DFT results

crystal, case, theory, remark, result
hydrogen-terminated silicon (110) surface with one H atom on each topmost Si, "reaction Si-H* + MoO2Cl2 → Si-MoO2Cl* + HCl, 1.25 nm² of surface per supercell", rev-vdW-DF2//r²SCAN+rVV10, "r2SCAN+rVV10 missed its lab check on barriers; a higher saddle may lie on the way; a spin crossing wasn't calculated; from a constrained structure, not a true saddle", activation barrier from the adsorbed state 0.95 eV; ΔE‡ relative to the separated reactants 0.62 eV
α-cristobalite SiO2(101) surface with 4.9 single silanol groups/nm², "reaction O-AlMe2* + OH → O-AlMe(OH)* + Me (ligand's substitution by a radical; following O-H* + AlMe3 → O-AlMe2* + CH4; the grafted Al is bonded to one O and one OH of the surface), simulation box cross-sectional area: 1.63 nm2", HSE06-D3(BJ)//r²SCAN+rVV10 with a ωB97M-V cluster correction, not checked against measurements; an electron probably moves on adsorption; the surface has already gained unpaired spins, activation energy from the adsorbed state 0.07 eV